DFT results

With r²SCAN+rVV10, we obtain for an unsupported c-ZrO2(111) film (P-43m, 8 cation layers) (bare, held to its symmetry) (remark: this method missed its lab check; keeps its phase only while its symmetry is held) a cation layer 1–2 spacing change vs. bulk (layer 1 on the higher-E_vac side) of -1.6 %, a cation layer 2–3 spacing change vs. bulk (layer 1 on the higher-E_vac side) of 0.1 %, a cation layer 3–4 spacing change vs. bulk (layer 1 on the higher-E_vac side) of 0.0 %, a cation layer 4–5 spacing change vs. bulk (layer 1 on the higher-E_vac side) of 0.0 %, a cation layer 5–6 spacing change vs. bulk (layer 1 on the higher-E_vac side) of 0.0 % and a cation layer 6–7 spacing change vs. bulk (layer 1 on the higher-E_vac side) of 0.1 %.

With r²SCAN+rVV10, we obtain for a slab model of the antipolar orthorhombic Pbca Hf0.5Zr0.5O2 (201) surface (free-standing, 5 cation layers) (indexed on a 10.0 × 5.2 × 5.1 Å cell, Hf and Zr in alternate planes, bare) (remark: this method missed its lab check; it may have no barrier to the lower form; only metastable) a cation layer 1–2 spacing change vs. bulk (layer 1 on the higher-E_vac side) of -23.1 %, a cation layer 2–3 spacing change vs. bulk (layer 1 on the higher-E_vac side) of 13.8 %, a cation layer 3–4 spacing change vs. bulk (layer 1 on the higher-E_vac side) of -2.6 % and a cation layer 4–5 spacing change vs. bulk (layer 1 on the higher-E_vac side) of -5.2 %.

With r²SCAN+rVV10, we obtain for a free-standing (100) film of 6 cation layers cut from monoclinic (P21/c) HfO2 (bare) (remark: this method missed its lab check) an expansion (+) or contraction (−) of the 1–2 cation layer spacing relative to bulk (numbering starts at the outermost layer, both faces averaged) of -2.2 %, an expansion (+) or contraction (−) of the 2–3 cation layer spacing relative to bulk (numbering starts at the outermost layer, both faces averaged) of 0.2 % and an expansion (+) or contraction (−) of the 3–4 cation layer spacing relative to bulk (numbering starts at the outermost layer, both faces averaged) of -0.2 %.